Computed values

1. C interstitial defect in the vicinity of the nitrided SiO<sub>2</sub>/4H-SiC{0001} polar-face interface, 5.9 Å into the 4H-SiC from interface 1, the Si face, (0001), of 4H-SiC against nitrided SiO2, bonded to 1 C + 2 Si at charge +2, bonded to 1 C + 3 Si at charge -2: hybrid DFT (HSE06) (remark: one site in one model; shallow levels aren't counted; its rebonding leaves an atom further out short of a bond) q(E<sub>F</sub> = E<sub>VBM</sub>), 4H-SiC 2 e, defect charge state with the Fermi level at the conduction band edge of 4H-SiC -2 e
2. alpha-gallium mononitride, Au atom occupying a Ga lattice site, net charge -2 per defect, number density 1 x 10^20/cm^3, scattering by free charge carriers excluded: r2SCAN + T-matrix and Boltzmann transport (remark: this method missed its lab check on dopants that give free carriers; the defect's scattering is probably a little low) mode-averaged phonon-defect scattering rate at ν = 1 THz 0.91 ns⁻¹, mode-averaged phonon-defect scattering rate at ν = 1.5 THz 93 ns⁻¹, mode-averaged phonon-defect scattering rate at ν = 2 THz 160 ns⁻¹, mode-averaged phonon-defect scattering rate at ν = 3 THz 27 ns⁻¹, mode-averaged phonon-defect scattering rate at ν = 4 THz 92 ns⁻¹, mode-averaged phonon-defect scattering rate at ν = 6 THz 87 ns⁻¹
3. amorphous In-Ga oxide (In:Ga = 1:5), O atom (bonded to 2 In and 1 Ga; 3.23 Å from the defect) at interstitial H (charge +1; as a hydroxyl; nearest metals Ga at 2.3 Å, Ga at 2.6 Å, Ga at 2.8 Å, Ga at 2.8 Å and Ga at 2.8 Å): DFT (r2SCAN) (remark: such values missed their lab check; a learned potential made the glass; the sign means little, as η is near 1) ¹⁷O C_Q 4.53 MHz, electric-field-gradient (EFG) asymmetry η 0.91
4. a-Ga-Zn-O (cation ratio Ga:Zn = 1:2), Zn atom (bonded to 4 O; 3.46 Å from the defect) at an O vacancy (charge 0; the missing O was bonded to 1 Ga and 2 Zn; nearest metals Zn at 1.3 Å, Ga at 1.6 Å, Zn at 2.2 Å, Zn at 3.4 Å and Ga at 3.4 Å): HSE06 on r2SCAN geometries (remark: such values missed their lab check; a learned potential made the glass) QCC C_Q for Zn-67 23.5 MHz
5. OH-covered a-Ta<sub>2</sub>O<sub>5</sub> with 4.7 OH nm⁻², reaction O-H* + O-Zr(C5H5)(NMe2)2* → (O)2Zr(C5H5)(NMe2)* + HNMe2 (later ligand exchange; following O-H* + ZrCp(NMe2)3 → O-Zr(C5H5)(NMe2)2* + HNMe2; the grafted Zr is bonded to one O of the surface; one surface proton has also moved), surface cell area 1.27 nm²: ωB97M-V//r2SCAN+rVV10 (remark: not checked against measurements; one patch of a glass that a learned potential made; the starting surface has a lower form) reaction energy to the separated products -0.22 eV, reaction energy to separated products at the most favorable site found -0.54 eV, reaction energy ΔE before by-product desorption, products adsorbed -1.22 eV, desorption energy of the gas-phase product 1.00 eV
6. a-In-Ga-O (cation ratio In:Ga = 1:2), O atom (neighbours Ga at 1.83 Å (which has 4 O), Ga at 1.86 Å (4 O), Ga at 1.94 Å (3 O); 3.0 Å from the defect) at an O vacancy (charge 0; the missing O was bonded to 1 In and 2 Ga; nearest metals Ga at 1.6 Å, Ga at 1.7 Å, In at 2.2 Å, In at 3.3 Å and Ga at 3.5 Å), 1 eV broadening, energies calibrated against the measured ZnO peak: r2SCAN with a full core hole (remark: not checked against measurements; a learned potential made the glass) X-ray absorption cross-section σ at O K-edge peak 1 of 2 1.25 Mb, O K-edge XAS peak cross-section (peak 2 of 2) 0.42 Mb
7. amorphous ZrO<sub>2</sub>/amorphous Al<sub>2</sub>O<sub>3</sub> heterostructure, Al atom (bonded to 5 O at 1.76 to 2.22 Å; 2.4 Å from the defect's centre; 4.2 Å into the amorphous Al2O3 from the interface) at an O vacancy (charge +2; 3.0 Å into the amorphous Al2O3 from the interface) in a stack: r2SCAN ΔSCF on HSE06 geometries (remark: atoms' shifts narrowly missed their lab check; one small model of the interface; includes a wider rearrangement of the stack; the frozen core made Al's shifts 12% off in test molecules) defect-induced shift in the Al 2p binding energy of the same atom 0.89 eV
8. monoclinic gallium sesquioxide, C atom occupying an O lattice site, threefold O site bonded to two tetrahedral Ga, defect charge -1, open shell with 1 unpaired electron: DFT (r2SCAN) C displacement from the ideal lattice site 0.08 Å